* YbTa2B6 (P6/mmm, no. 191): r²SCAN volume 9.7 Å^3/atom
* GdTeI (Pmmn, no. 59): r²SCAN+rVV10 volume 38.9 Å^3/atom
* Zr6VRu5 (Immm, no. 71): r²SCAN volume 17.6 Å^3/atom
* Cs3Ge2Cl9 (P3m1, no. 156): r²SCAN+rVV10 volume 29.4 Å^3/atom
* Ag2PtBr6 (R-3, no. 148): r²SCAN+rVV10 volume 26.0 Å^3/atom
* Ag5Se2F2 (C2/m, no. 12): r²SCAN volume 20.3 Å^3/atom
* HgInAlSe4 (I-4): r²SCAN+rVV10 volume 27.3 Å^3/atom
* NbSeS (P6_3mc, no. 186): r²SCAN+rVV10 volume 20.9 Å^3/atom
* Tl2BaPbCl6 (P2_1/c, no. 14): r²SCAN+rVV10 volume 32.2 Å^3/atom
* Ni4Pt3 (I4/mmm): r²SCAN volume 12.7 Å^3/atom
* CsPuO2(CO3) (P6_3/mmc, no. 194): r²SCAN+U volume 17.0 Å^3/atom
* MnFe6Ge6 (Immm, no. 71): r²SCAN volume 13.6 Å^3/atom
* Hf2Pd9Zn (P4/mmm): r²SCAN volume 15.4 Å^3/atom
* Cs2BaIn2I6 (C2/m): r²SCAN+rVV10 volume 51.6 Å^3/atom
* MnSb2Te4 (C2/m, no. 12): r²SCAN+rVV10 volume 31.2 Å^3/atom
* KSr2YI8 (P2/m, no. 10): r²SCAN+rVV10 volume 45.1 Å^3/atom
* BaSrAuGe3 (Fmmm, no. 69): r²SCAN volume 26.6 Å^3/atom
* Y6Mg5Zn (Cmmm, no. 65): r²SCAN volume 26.8 Å^3/atom
* La8Cu7O19 (C2/c, no. 15): r²SCAN+U volume 13.1 Å^3/atom
* YMg2Ir (Cmcm, no. 63): r²SCAN volume 21.4 Å^3/atom
* KLiPu2S4 (Cmcm, no. 63): r²SCAN volume 24.8 Å^3/atom
* LiBaAgSiS4 (I-4, no. 82): r²SCAN volume 22.5 Å^3/atom
* MoMn4Ir (F-43m, no. 216): r²SCAN volume 12.8 Å^3/atom
* CsHgCl2 (I4/mmm, no. 139): r²SCAN+rVV10 volume 32.2 Å^3/atom